{"compound": "F2 on the bare nickel (111) surface", "system": "coverage 1.20 per nm², reacted: split into 2 × F (on Ni), 1 F-F bond opened", "method": "vdW-DF2", "remark": "the same calculation in r2SCAN+rVV10 missed its lab check", "reaction energy for chemisorption from the gas, with reaction at the surface (negative = exothermic) [eV]": -6.01}
{"compound": "h-BN", "system": "O_N–Be_B center, at the measured lattice, charge 0", "method": "r²SCAN", "remark": "such values missed their lab check, which had only other elements", "mean initial-state B 1s binding energy shift of 2 atoms at 1.9 Å from the defect centre, relative to the pristine crystal [eV]": 1.27, "mean initial-state B 1s binding energy shift of 2 atoms at 2.7 Å from the defect centre, relative to the pristine crystal [eV]": -0.38, "mean initial-state B 1s binding energy shift of 2 atoms at 3.2 Å from the defect centre, relative to the pristine crystal [eV]": -0.54, "initial-state ΔBE(B 1s) vs. defect-free crystal (single atom at r = 3.6 Å from defect center) [eV]": 0.38}
{"compound": "vitreous Y2Si2O7", "system": "reaction Si-O + NH3 → Si-NH2 + H-O of one molecule with one Si-O bond, at one 1.61 Å bond picked for a low transition state, with the attacked Si bonded to 4 O, and the leaving O to 1 Si and 2 Y at angles of 88° and 141° to the bond", "method": "r²SCAN on r²SCAN+rVV10 geometries", "remark": "barely checked against measurements; a learned potential made the glass; other bonds change too; probably about 0.2 eV too low, to judge by coupled cluster on molecules; the search is unsure in glasses with a metal; the highest of 2 saddles; includes the molecule's move from another atom, where it may react more easily; the attacked bond doesn't fully break", "energy barrier relative to the most stable pre-reaction complex at the bond [eV]": 1.19}
{"compound": "amorphous In-Zn oxide (In:Zn = 2:1)", "system": "O atom (bonded to 2 In and 2 Zn; 3.26 Å from the defect) at interstitial H (charge +1; as a hydroxyl; nearest metals Zn at 2.3 Å, Zn at 2.4 Å, In at 2.7 Å, Zn at 2.9 Å and In at 2.9 Å)", "method": "HSE06 on r²SCAN geometries", "remark": "such values missed their lab check; a learned potential made the glass", "electric quadrupole coupling constant C_Q of the O-17 nucleus [MHz]": -1.83}
{"compound": "TiSi2", "space_group": "Cmcm", "system": "freestanding 1.78-nm-thick (001)-oriented thin film, 10 atomic layers, 300 K, current along [100]", "method": "RPBE on rescaled r²SCAN geometries", "remark": "not checked against measurements", "width-normalized ballistic conductance [G₀/nm]": 6.60, "ballistic conductance per unit area [×10¹⁵ S/m²]": 0.284, "ballistic conductance per unit area normalised by its bulk value": 0.797, "CRTA conductivity divided by the bulk value at identical τ": 0.699}
{"compound": "amorphous In-Zn-O with In:Zn = 1:2", "system": "O atom (bonded to 2 In and 1 Zn at 1.88 to 2.13 Å), defect-free, quenched sample 4", "method": "LAK on r²SCAN geometries", "remark": "such values missed their lab check; a learned potential made the glass", "electric quadrupole coupling constant C_Q of the O-17 nucleus [MHz]": 2.45}
{"compound": "clean NiSi(010) surface (indexed in Pnma with b as the shortest axis)", "system": "Hf atom (bonded to 3 N and 5 C) of intact adsorbed HfCp(NMe2)3, coverage 0.44 per nm²", "method": "PBEsol ΔSCF on r²SCAN+rVV10 geometries", "remark": "its lab check passed, but had no case like this; the thin slab distorts; the surface is metastable, as it has a lower form; its calibration, in a metal, may not carry over; less sure for a transition metal in a compound", "Hf 4f7/2 core-level binding energy relative to EF (calibrated against one experimental peak) [eV]": 15.89}
{"compound": "adsorbed-state dissociation Hf(N(CH3)2)(NH2)* → Hf(NH2)* + N(CH3)2* on HfN(100) terminated by both Hf and N", "method": "rev-vdW-DF2", "Hf-N bond length in the transition state (breaking bond) [angstrom]": 3.27, "abs(ν_imag) at the TS, rigid slab [1/cm]": 98, "net Bader charge of the adsorbate at the transition state [e]": -0.54, "ZPVE correction to the forward barrier height [eV]": -0.06}
{"compound": "wurtzite MgO with 2 Zn for Mg in 16 formula units", "system": "one quasi-random cell, stress-free, space group P2/m", "method": "HSE06 on r²SCAN+rVV10 geometries", "remark": "not checked against measurements; the wurtzite cell's phonons weren't tested", "calculated bandgap [eV]": 4.7}
{"compound": "otherwise H-passivated Si(001)-(2×1) surface", "system": "band of the symmetric B-H stretch of BH2 bonded to two Si (one mode per cell) at the reacting site after the step BH3(g) → BH2* + H* (at neighbouring atoms of two dimers in one row (bare Si and bare Si)), 2.4 nm² cell", "method": "PBEsol", "remark": "the product may have lower forms", "d_avg of the bonds involved in the stretching mode [angstrom]": 1.211}
{"compound": "4H-SiC", "space_group": "P63mc", "system": "Ga on Si's site next to a vacancy of C, 4H polytype, charge 0, spin 1/2, on the hexagonal site of Si and the quasi-cubic site of C, about Cs symmetry, nucleus: Si with 4 C at 1.88 to 1.89 Å, 3.03 Å from the atom with the most spin, mean of 2 alike", "method": "r²SCAN on HSE06 geometries", "∫(ρ↑ − ρ↓) dV over the atom's Voronoi cell [electrons]": 0.018}
{"compound": "CuAl2", "space_group": "I4/mcm", "system": "freestanding 0.75-nm-thick (101)-oriented thin film, 12 atomic layers, both faces Al-terminated and cut 0.34 Å above the next Cu layer, with 4.3 Cl atoms/nm² adsorbed in an ordered layer on the top face, 300 K, current along [1-1-1]", "method": "r²SCAN", "remark": "not checked against measurements", "conductance per unit width in the ballistic limit (Fermi energy shifted by -0.2 eV) [G₀/nm]": 4.43, "conductance per unit width in the ballistic limit (Fermi energy shifted by -0.1 eV) [G₀/nm]": 4.72, "conductance per unit width in the ballistic limit (Fermi energy shifted by +0.1 eV) [G₀/nm]": 5.12, "conductance per unit width in the ballistic limit (Fermi energy shifted by +0.2 eV) [G₀/nm]": 4.12}
{"compound": "hydroxylated α-cristobalite SiO2(101) (single silanols, 4.9 OH/nm²)", "system": "band of the Si-O stretch of OH bonded to Si (mixed with the motion of the slab's own bonds; one mode per cell) at the reacting site after the step O-Hf(OMe)3* + H2S → O-Hf(OMe)2(SH)* + MeOH (earlier: Hf(OMe)4 monomer binds at O-H and loses OMe as MeOH), 1.6 nm² cell", "method": "r²SCAN+rVV10", "remark": "such values missed their lab check in r2SCAN+rVV10; the product may have lower forms", "harmonic frequency ω [1/cm]": 943, "harmonic freq. (deuterated, H → D) [1/cm]": 918}
{"compound": "the gas-phase ligand exchange RhCl(CO)2 + SiF4 → RhF(CO)2 + SiClF3", "method": "PBE0-D3(BJ)//ωB97X-D3(BJ)", "remark": "not checked against measurements", "ΔrH(298 K) [kJ/mol]": 117.9}
{"compound": "amorphous In-Ga-Zn-O (In:Ga:Zn = 4:1:1)", "system": "O atom (bonded to 3 In and 2 Zn at 2.18 to 2.34 Å), defect-free, quenched sample 6", "method": "LAK on r²SCAN geometries", "remark": "such values missed their lab check; a learned potential made the glass; the sign means little, as η is near 1", "electric quadrupole coupling constant C_Q of the O-17 nucleus [MHz]": -2.08}
{"compound": "zinc-blende AlAs", "space_group": "F-43m", "system": "vanadium atom occupying an Al lattice site, in its lowest form at each charge", "method": "HSE06", "remark": "not checked against measurements", "ΔE_form at ε_vol = -1.5% (hydrostatic), q = -1, EF at VBM [meV]": 42, "ΔE_form at ε_vol = +1.5% (hydrostatic), q = -1, EF at VBM [meV]": -44, "strain-induced change in formation energy of the defect in charge state -1 with the Fermi level at the valence band maximum, most favourable orientation, (001) biaxial strain of -2% [meV]": -48, "strain-induced change in formation energy of the defect in charge state -1 with the Fermi level at the valence band maximum, most favourable orientation, (001) biaxial strain of +2% [meV]": -232, "change in defect formation energy at -1% strain under uniaxial stress along [110] for charge state -1, most favorable orientation, Fermi level at the VBM [meV]": -59, "change in defect formation energy at +1% strain under uniaxial stress along [110] for charge state -1, most favorable orientation, Fermi level at the VBM [meV]": -68}
{"compound": "a 6-layer stack of WS2 in AbA BcB CaC BcB AbA BcB stacking", "system": "sites lettered from the bottom, anions in capitals", "method": "r²SCAN+rVV10", "remark": "not checked against measurements", "contribution of layer 5 from the bottom to the conduction band minimum [%]": 32, "contribution of layer 6 from the bottom to the conduction band minimum [%]": 10}
{"compound": "amorphous In-Zn-O with In:Zn = 1:3", "system": "Zn atom (with a share of the trapped electrons; neighbours O at 1.94 and 2.10 Å; H at 1.89 Å; nearest metal Zn at 2.47 Å; 1.53 Å from the defect) at an O vacancy holding one H (charge -1; as H on metal; the missing O was bonded to 1 In and 3 Zn; nearest metals Zn at 1.5 Å, Zn at 1.9 Å, In at 2.2 Å, Zn at 2.7 Å and Zn at 2.9 Å)", "method": "HSE06 ΔSCF on r²SCAN geometries", "remark": "not checked against measurements; a learned potential made the glass; it may ionize in a larger cell; metals trap two of the electrons, and in HSE06 such forms are almost never as stable as charge +1; without the cell's charged background, about 0.2 eV higher per unit of positive charge", "Zn 2p XPS binding energy shift vs. the mean over Zn atoms in the defect-free film [eV]": 0.19}
{"compound": "second intermediate in the aqueous cleavage of the Si-Si bond of SiHF-Si on an edge of a ten-atom cage cut from silicon and capped with H, as on a (100) face (a cluster model of silicon) by F⁻ with NH4⁺", "system": "3 further explicit waters, etchant at 1 mol/L, its parts already together, associative path; at this point: with the bond broken and a new group on the center", "method": "ωB97M-V/SMD//B3LYP-D4", "IAO atomic charge at the Si centre [e]": 1.33, "IAO charge q(Si) of the leaving atom [e]": -0.38}
{"compound": "bare W(110)", "system": "ordered monolayer of the thiol C18H38S (R-SH → RS* + ½ H2, R = octadecyl), 4.72 molecules per nm², 1 per cell", "method": "optB88-vdW on rev-vdW-DF2 geometries", "remark": "this kind of calculation missed its lab check; such changes were mostly too negative; noisy by about 0.05 eV", "ΔΦ [eV]": -2.12}
{"compound": "monoclinic HfO2", "system": "Y_Hf–N_O center, charge -1, spin 1/2, on the O site with 4 Hf at a mean 2.20 Å, about C1 symmetry", "method": "HSE06", "remark": "this charge is never the stable one", "total spin-up minus spin-down population of the Hf atoms [electrons]": -0.01, "total spin-up minus spin-down population of the N atoms [electrons]": 0.82, "total spin-up minus spin-down population of the O atoms [electrons]": 0.16, "total spin-up minus spin-down population of the Y atoms [electrons]": 0.03}
{"compound": "pristine (110) facet of Cu", "system": "ordered monolayer of the phosphonic acid C18H39O3P (R-PO(OH)2 → RPO3H* + ½ H2, R = octadecyl), 3.72 molecules per nm², 1 per cell", "method": "r²SCAN+rVV10 on rev-vdW-DF2 geometries", "remark": "not checked against measurements; a thicker slab binds a little more weakly", "energy change per molecule on reaction of the gas with the uncoated surface (negative if energy is released) [eV]": -3.71}
{"compound": "amorphous In-Ga-Zn-O (In:Ga:Zn = 2:3:1)", "system": "O atom (bonded to 2 In and 1 Ga; 3.96 Å from the defect) at interstitial H (charge -1; as a hydroxyl; nearest metals Ga at 2.4 Å, Ga at 2.5 Å, In at 2.6 Å, Ga at 2.8 Å and In at 3.2 Å)", "method": "LAK on r²SCAN geometries", "remark": "such values missed their lab check; a learned potential made the glass; the structure isn't a minimum in HSE06; metals trap two of the electrons, and in HSE06 such forms are almost never as stable as charge +1", "electric quadrupole coupling constant C_Q of the O-17 nucleus [MHz]": 5.16}
{"compound": "intermediate in the aqueous cleavage of the Sc-N bond of ScF2(H2O)-NHSc(OH)2(H2O) (a cluster model of ScN) by H2O2 (keeping its O-O bond)", "system": "3 further explicit waters, etchant at 1 mol/L, a path on which the metal first binds the new group; at this point: with the bond whole and a new group other than water on the metal", "method": "B3LYP-D4/C-PCM", "Sc–N_LG distance (LG: leaving group) [angstrom]": 2.196}
{"compound": "wurtzite AlN", "space_group": "P63mc", "system": "vacancy of Al next to a vacancy of N, net spin 1 μB at charge +1 and 0 μB at charge 0, in a metastable form at charge 0", "method": "r²SCAN", "remark": "such values missed their lab check", "structural relaxation energy of the q = +1 state from the atomic positions of the q = 0 state [eV]": 0.49, "Huang–Rhys S of the final charge state +1 after a vertical transition at the geometry of charge state 0": 7.3, "effective vibrational energy ħΩ of the charge +1 state along the +1/0 configuration coordinate [meV]": 52, "structural relaxation energy of the q = 0 state from the atomic positions of the q = +1 state [eV]": 0.66, "Huang–Rhys S of the final charge state 0 after a vertical transition at the geometry of charge state +1": 9.4, "effective vibrational energy ħΩ of the charge 0 state along the +1/0 configuration coordinate [meV]": 60}
{"compound": "TiB2", "space_group": "P6/mmm", "system": "Ir on B's site, rich limits set by the pure elements or spontaneous vacancies, ignoring other compounds", "method": "PBEsol on r²SCAN geometries", "remark": "not checked against measurements; may not be converged with the cell's size", "dissolution energy of Ir from bulk Ir (Ti-rich) [eV]": 4.90, "dissolution energy of Ir from bulk Ir (B-rich) [eV]": 6.59}
{"compound": "amorphous Ga-Zn oxide (Ga:Zn = 1:2)", "system": "O atom (neighbours Zn at 1.91 Å (which has 4 O), Zn at 1.93 Å (4 O), Zn at 2.02 Å (4 O), Zn at 2.03 Å (4 O)), defect-free, quenched sample 7, 1 eV broadening, energy scale calibrated to ZnO's measured peak", "method": "r²SCAN with a full core hole", "remark": "not checked against measurements; a learned potential made the glass", "cross-section at the top of the only O K-edge NEXAFS peak [Mb]": 1.28}
{"compound": "F/Si0.5Ge0.5(100)-(2×1) at a coverage of one F on each dimer atom", "system": "etch step (*Ge)(*Si)(*SiF)GeF + HF(g) → (*Ge)(*Si)GeF2 + *SiHF (HF breaking the Ge-Si dimer bond), at the Ge that starts bonded to F at 1.75, Si at 2.40, Si at 2.47 and Ge at 2.44 Å, whose 2.47 Å bond breaks, 1.22 nm² cell", "method": "transition-state theory on rev-vdW-DF2//r²SCAN+rVV10", "remark": "r2SCAN+rVV10 missed its lab check on barriers; one random arrangement of the alloy", "decadic logarithm of the barrier-crossing frequency per vacant site in s⁻¹ from the gas at 1 Torr and 25 °C": -14.2, "decadic logarithm of the barrier-crossing frequency per vacant site in s⁻¹ from the gas at 1 Torr and 250 °C": -6.7, "decadic logarithm of the barrier-crossing frequency per vacant site in s⁻¹ from the gas at 1 Torr and 600 °C": -2.7, "log₁₀[k(25 °C)/s⁻¹] for reaction from the adsorbed complex": -12.2, "log₁₀[k(250 °C)/s⁻¹] for reaction from the adsorbed complex": -1.4, "log₁₀[k(600 °C)/s⁻¹] for reaction from the adsorbed complex": 4.3}
{"compound": "zinc-blende ZnSe", "space_group": "F-43m", "system": "Li on Zn's site next to a vacancy of Se, charge +1, atom: Zn with 3 Se at 2.37 to 2.38 Å, 3.1 Å from the defect", "method": "r²SCAN", "ground-state partial charge on zinc from Bader analysis [e]": 0.76, "shift in the QTAIM atomic charge of Zn from its value in the defect-free crystal [e]": -0.04}
{"compound": "amorphous In-Ga-Zn-O (In:Ga:Zn = 2:1:3)", "system": "O atom (bonded to 2 In and 1 Ga; 3.91 Å from the defect) at interstitial H (charge -1; as a hydroxyl; nearest metals Zn at 2.3 Å, Zn at 2.4 Å, Zn at 2.5 Å, Zn at 2.6 Å and In at 2.8 Å)", "method": "LAK on r²SCAN geometries", "remark": "such values missed their lab check; a learned potential made the glass; metals trap two of the electrons, and in HSE06 such forms are almost never as stable as charge +1; includes a lasting rearrangement of the glass", "electric quadrupole coupling constant C_Q of the O-17 nucleus [MHz]": 4.17}
{"compound": "diamond-cubic Ge", "space_group": "Fd-3m", "system": "C_Ge–Bi_Ge center, in its lowest form at each charge", "method": "HSE06", "V_rel (q = +1, EF = VBM) [Å^3]": -9.9, "defect relaxation volume in charge state +1 at EF = E_CBM [Å^3]": -1.8, "formation energy shift per percent of tensile biaxial (001) strain, q = +1, at EF = EV [meV/%]": 58, "strain derivative of the defect formation energy for uniaxial stress along [110] (tensile strain positive), charge state +1, EF at the VBM, minimum over defect orientations [meV/%]": 21, "max ∂E_form/∂ε for [110] uniaxial stress, tension positive, maximum taken over orientations, charge state q = +1, εF = VBM [meV/%]": 36}
{"compound": "rutile (TiO2)", "system": "Ir_Ti, charge +1, spin 1, about D2h symmetry, nucleus: O with 3 Ti at 1.94 to 1.98 Å, 4.57 Å from the atom with the most spin, mean of 8 alike", "method": "r²SCAN on HSE06 geometries", "∫(ρ↑ − ρ↓) dV over the atom's Voronoi cell [electrons]": 0.005}